orthorhombic lithium borohydride by r2SCAN -> formation energy from the elements -0.37 eV per atom [measured: formation enthalpy -190.8 kJ/mol (298 K)]
Nb4C3N [R-3m] by r2SCAN -> formation energy from the elements -0.80 eV per atom
LiCuAl2S4 [I-4] by r2SCAN -> formation energy from the elements -1.22 eV per atom
Ba<sub>3</sub>In<sub>4</sub>O<sub>9</sub> [R32, No. 155] by r2SCAN -> formation energy from the elements -2.24 eV per atom
CrF3 [Pnma] by r2SCAN+U -> formation energy from the elements -3.04 eV per atom [measured: CrF3 (R-3c): formation enthalpy -265.2 kcal/mol (298 K)]
Zn<sub>3</sub>MnVN<sub>4</sub> [C2, No. 5] by r2SCAN -> formation energy from the elements -0.47 eV per atom
Ni<sub>2</sub>SiO<sub>5</sub> [C2/m, No. 12] by r2SCAN+U -> formation energy from the elements -1.73 eV per atom
LiAsN2 [I-42d] by r2SCAN -> formation energy from the elements -0.24 eV per atom
YPtTiTe<sub>5</sub> [P2<sub>1</sub>/m, No. 11] by r2SCAN+rVV10 -> formation energy from the elements -0.89 eV per atom
CoPd<sub>5</sub>Ge<sub>3</sub> [Amm2, No. 38], spin-unpolarized by r2SCAN -> formation energy from the elements -0.32 eV per atom
La<sub>2</sub>YCuO<sub>5</sub> [Cm, No. 8] by r2SCAN -> formation energy from the elements -3.16 eV per atom
Ca3SbP [R3c] by r2SCAN -> formation energy from the elements -1.26 eV per atom